At the r2SCAN+rVV10 level, the etch step (*NH)(*O)2SiF + HCl(g) → (*NH)(*O)SiClF + *OH (HCl breaking the Si-O back bond; NH in place of one of the site's O neighbours) on α-cristobalite SiO2(101) with 4.9 single silanols per nm² (1.63 nm² cell) (remark: not checked against measurements) shows an E_ads of the reactant (negative if bound) of -0.35 eV, a reaction energy ΔEr (product relative to isolated reactants) of 0.76 eV and a net energy change from non-interacting reactants to product at the preferred site among those tested of 0.10 eV.
According to HSE06-D3(BJ)//r2SCAN+rVV10, the etch step (*N)SiF3 + CF4(g) → *N(CF3) + SiF4(g) (CF4 breaking the last Si-N back bond; once the site has reacted with 2 HF; the site also has a dative bond) on β-Si3N4(0001) with 6.0 NH2 and 6.0 NH per nm² (1.50 nm² cell) (remark: not checked against measurements; the reference surface relaxed to a lower form) has a reactant adsorption energy before reaction (negative means binding) of -0.14 eV and a ΔE (separated reactants → separated products) of -0.06 eV.
At the HSE06-D3(BJ)//r2SCAN+rVV10 level, the reaction O-H* + SnEt4 → O-SnEt3* + C2H6 (first ligand exchange) on hydroxylated rutile SnO2(110) with 4.7 terminal OH and 4.7 μ-OH per nm² (1.29 nm² surface cell) (remark: not checked against measurements; sensitive to the slab's thickness) shows a reactant adsorption energy (negative if bound) of -0.79 eV and an energy change from the separated reactants to the separated products, at the energetically preferred site found of -1.41 eV.
At the RPBE//r2SCAN+rVV10 level, the etch step (*N)(*O)2Si(NH2) + H2O(g) → (*N)(*O)Si(NH2)(OH) + *OH (H2O breaking the Si-O back bond) on amorphous Si2N2O with 1.7 NH2, 3.4 OH and 3.4 NH per nm² (at the Si that starts bonded to O at 1.63, O at 1.64, N at 1.71 and N at 1.72 Å, whose 1.63 Å bond breaks, 1.18 nm² cell) (remark: not checked against measurements; one patch of a glass that a learned potential made; one site of one small amorphous model; the surface is metastable, as it has a lower form) shows an E_ads of the reactant (negative if bound) of -0.30 eV and a net energy change from non-interacting reactants to product at the preferred site among those tested of 0.37 eV.
At the r2SCAN+rVV10 level, the reaction MoCl5 → MoCl4* + Cl* (dissociative adsorption) on uncovered Ir(111) surface (1.02 nm² surface cell) (remark: not checked against measurements) shows a reactant adsorption energy (negative if bound) of -4.16 eV, a ΔE_rxn from the separated reactants to the product of -4.40 eV and a product energy referenced to the separated reactants, at the energetically preferred site found of -4.46 eV.
At the r2SCAN+rVV10 level, the reaction GeH3(g) + H* → GeH4(g) (abstraction by a radical) at a surface Ge atom on Ge(001) surface with a 2×1 surface unit cell and H termination (2.56 nm² surface cell) (remark: not checked against measurements) shows a reactant adsorption energy (negative if bound) of -0.18 eV, an energy of the separated products relative to the separated reactants of -0.58 eV, a reaction energy excluding product desorption (separated reactants to adsorbed products) of -0.81 eV and a desorption energy of the volatile product of 0.23 eV.
At the HSE06-D3(BJ)//r2SCAN+rVV10 level, the reaction SiH2I2 → SiH2I* + I* (dissociative adsorption) on bare Si(100), with buckled dimers (p(2×2)) (1.18 nm² cell) (remark: not checked against measurements) shows an E_ads before reaction (negative = bound) of -1.12 eV and a ΔE_rxn (separated reactants → product) of -3.34 eV.
According to RPBE//r2SCAN+rVV10, the reaction PH2C(CH3)3(g) → PHC(CH3)3* + H* (dissociative adsorption) at two atoms of one trimer (bare As and bare As) on clean InAs(111)B-2×2 (1.92 nm² cell) (remark: not checked against measurements) has a reactant adsorption energy (negative if bound) of 0.23 eV and a ΔE_rxn from the separated reactants to the product of 0.56 eV.
According to RPBE//r2SCAN+rVV10, the etch step (*Ge)(*GeH)(*Si)Si(OH) + HCl(g) → (*Ge)(*Si)SiCl(OH) + *GeH2 (HCl breaking the Si-Ge dimer bond) on Si0.5Ge0.5(100), with OH on each dimer's Si and H on its Ge, on alternate sides of the row (at the Si that starts bonded to O at 1.66, Si at 2.36, Ge at 2.40 and Ge at 2.46 Å, whose 2.46 Å bond breaks, 1.22 nm² cell) (remark: not checked against measurements; one random arrangement of the alloy) has an E_ads of the reactant (negative if bound) of -0.14 eV and a reaction energy ΔEr (product relative to isolated reactants) of -0.37 eV.
According to RPBE//r2SCAN+rVV10, the ligand transfer F* + B(CH3)3 → CH3* + BF(CH3)2, which hands CH3 to a top Al atom (originally bonded to 3 O and 3 F) on fluorine-passivated α-Al2O3(0001) with 15.3 fluorine atoms per nm² (1.37 nm² surface cell) (remark: not checked against measurements) has a reactant adsorption energy before reaction (negative means binding) of 0.22 eV and a reaction energy with the surface in its lowest-energy configuration found, separated reactants to separated products of 1.46 eV.
According to HSE06-D3(BJ)//r2SCAN+rVV10, the reaction Zn(C2H5)2(g) + H* → ZnC2H5* + C2H6(g) (exchange with a surface group; the molecule's C atom bonds to the surface group's H atom, and the rest of the molecule stays on the surface) at a surface In atom on H-covered InN(0001) (H on three top atoms in four, 1.30 nm² cell) (remark: not checked against measurements) has a reactant adsorption energy (negative if bound) of -1.27 eV and an energy of the separated products relative to the separated reactants of -1.55 eV.
At the r2SCAN+rVV10 level, the reaction NH3(g) + CH3* → NH2* + CH4(g) (exchange with a surface group; the molecule's H atom bonds to the surface group's C atom, and the rest of the molecule stays on the surface) at a surface Ga atom on otherwise H-covered GaN(0001), strained by +3.0% in its plane (H on three top atoms in four, a neighbouring Ga bears H, 1.11 nm² cell) (remark: not checked against measurements) shows a reactant adsorption energy (negative if bound) of -1.92 eV, an energy of the separated products relative to the separated reactants of -0.60 eV, a reaction energy excluding product desorption (separated reactants to adsorbed products) of -0.69 eV and a desorption energy of the volatile product of 0.09 eV.